Computed values

crystal & system & method & remark & result \\
\hline
bare Cu(111) & reaction [C8H17O3P]H* + HfCp(NMe2)3 → [C8H17O3P]Hf(C5H5)(NMe2)2* + HNMe2 (HfCp(NMe2)3 = (cyclopentadienyl)tris(dimethylamido)hafnium) at a full inhibitor layer of octylphosphonic acid (bound by OctPO3H2 → PC8H18O3* + ½ H2; 5.4 per nm²), less one molecule per cell,, 1.48 nm² cell & r²SCAN+rVV10 & not checked against measurements; a structure isn't fully relaxed; the reference layer relaxed to a lower form; the top may be a constrained point on the way into the layer & transition-state energy (relative to the separated reactants) 3.14 eV \\
bare TiN(100) surface & reaction AlH3(NMe3) → AlH3* + NMe3* (AlH3(NMe3) = trihydrido(trimethylamine)aluminium) at a full inhibitor layer of aniline (bound by aniline → C6H6N* + ½ H2; 4.5 per nm²), 1.78 nm² cell & rev-vdW-DF2//r²SCAN+rVV10 & not checked against measurements; a higher saddle may lie on the way; from a constrained structure, not a true saddle; the inhibitors move aside, over an unknown barrier & transition-state energy (relative to the separated reactants) 2.33 eV; shift of the transition-state energy by the inhibitor (inhibited less uninhibited surface, each at its best site) 3.63 eV \\
W(110) (clean surface) & reaction WCl5 → WCl4* + Cl* at a full inhibitor layer of butanethiol (bound by BuSH → C4H9S* + ½ H2; 6.1 per nm²), 1.48 nm² cell & optB88-vdW//r²SCAN+rVV10 & not checked against measurements; the inhibitors move aside, over an unknown barrier; the top may be a constrained point on the way into the layer & transition-state energy (relative to the separated reactants) 2.40 eV \\
Ru(0001) with 1 ML of H in fcc hollow sites & reaction HfCp(NMe2)3 → Hf(C5H5)(NMe2)2* + NMe2* (HfCp(NMe2)3 = (cyclopentadienyl)tris(dimethylamido)hafnium), 1.01 nm² cell & optB88-vdW//r²SCAN+rVV10 & r2SCAN+rVV10 missed its lab check on barriers; an approximate top, which may be no true saddle; crowded by its periodic images & transition-state energy (relative to the separated reactants) 0.43 eV \\
amorphous HfO2 with 6.7 OH per nm² & reaction O-H* + Hf(NMe2)4 → O-Hf(NMe2)3* + HNMe2 (Hf(NMe2)4 = tetrakis(dimethylamido)hafnium) at a full inhibitor layer of butyltrihydroxysilane (bound by Si(nBu)(OH)3 + OH* → SiC4H11O3* + H2O; 4.2 per nm²), less one molecule per cell,, 1.19 nm² cell & optB88-vdW//r²SCAN+rVV10 & not checked against measurements; one patch of a glass that a learned potential made; the inhibitors move aside, over an unknown barrier; the reference layer relaxed to a lower form & transition-state energy (relative to the separated reactants) 1.84 eV; activation barrier (from the adsorbed state) 3.08 eV; shift of the transition-state energy by the inhibitor (inhibited less uninhibited surface, each at its best site) 3.86 eV; reaction energy (from the separated reactants to the adsorbed products) 1.06 eV; reaction energy (from the separated reactants to the separated products) 0.42 eV \\
amorphous SiO$_{2}$ with 4.1 OH/nm² & reaction O-[C3H9Si]* + Co(iPr-amd)2 → O-Co(iPr-amd)* + [C3H9Si]iPr-amd (Co(iPr-amd)2 = bis(N,N'-diisopropylacetamidinato)cobalt) at a full inhibitor layer of (dimethylamino)trimethylsilane (bound by SiMe3(NMe2) + H* → SiC3H9* + C2H7N; 2.8 per nm²), 1.45 nm² cell & r²SCAN+rVV10 & not checked against measurements; a higher saddle may lie on the way; from a constrained structure, not a true saddle; one patch of a glass that a learned potential made; the slab has a lower form & transition-state energy (relative to the separated reactants) 2.03 eV; activation barrier (from the adsorbed state) 2.83 eV \\